Calculated properties

Rb3MgH5 (space group I4/mcm), Na substituting for Rb (8-fold site), 1 in 12
functional: HSE06
remark: doubtful: the result may have an error that comes from the set-up or the analysis
mean distance from the doped site to its 8 nearest neighbours: 3.052 Å

ZrTaC2 (space group P4/nmm), (101) face, film 9.1 angstroms in thickness
functional: r²SCAN
work function: 3.95 eV

Mg2PdAl (space group P63/mmc), (0001) face, film 12.9 angstroms in thickness
functional: mBEEF
remark: doubtful: it includes the strain energy of another functional's geometry
surface energy: 0.87 J/m²

HfZrVS6 (space group R3)
functional: rMS-RPBEl
remark: doubtful: it includes the strain energy of another functional's geometry
formation energy: -1.19 eV per atom

PbCdSnTe3 (space group Imm2)
functional: r²SCAN
lattice constant a: 4.475 Å
lattice constant b: 6.394 Å
lattice constant c: 13.34 Å
density: 7.144 g/cm³
mean distance to the nearest neighbour: 3.081 Å
shortest distance between two atoms: 3.018 Å

ZrSn3SSe7 (space group P1), substitutional Cl on the Se site (Cl_Se) (site 1 of 7), 1 of 14 replaced
functional: MACE-MPA-0+D3(BJ) (machine-learned potential)
substitution energy: -1.33 eV

diindium pentatelluride(II) (space group C2/c), two-dimensional (2D) nanosheet, number of layers: 2
functional: rVV10
mean electron effective mass: 0.22 electron masses

MoPt4 (space group I4/m)
functional: EAM (force field)
volume: 15.2 Å³ per atom

ZrNbRu2 (space group P4/mmm), Hf substituting for Zr, 1 in 8
functional: r²SCAN
substitution energy: -0.27 eV

PH4I (space group P4/nmm)
functional: DSH
calculated widest gap near the Fermi level: 5.782 eV
calculated gap between filled and empty levels: 5.782 eV

potassium monophosphide (KP) (space group P212121), substitutional Si on the P site (Si_P) (6-fold site), 1 of 16 replaced
functional: AM05
net spin moment of the cell: 1 μB
largest spin moment on one atom: 0.407 μB

Nb2VC2, (001)-cut slab, thickness ≈ 11 Å, indices referred to the ordered cell, Cr substituted for the outermost V
functional: PBEsol
density of states within about 0.2 eV of the Fermi level: 0.593 states/eV per atom
spin polarisation near the Fermi level: 25.53 %
largest spin moment on one atom: 1.784 μB

ScNbFeGe2 (space group C2/m)
functional: PBEsol
volume: 15.8 Å³ per atom

TaMo2Si6 (space group C2/m)
functional: MACE-MPA-0 (machine-learned potential)
formation energy: -0.46 eV per atom

Sn5Ge2Si3 (space group Imm2), neutral Ge vacancy (V_Ge) (site 2 of 2), 30-atom supercell
functional: HSE06
density of states within about 0.4 eV of the Fermi level: 0.176 states/eV per atom

W2Ru5Ir (space group I4/mmm)
functional: r²SCAN
density of states within about 0.4 eV of the Fermi level: 0.742 states/eV per atom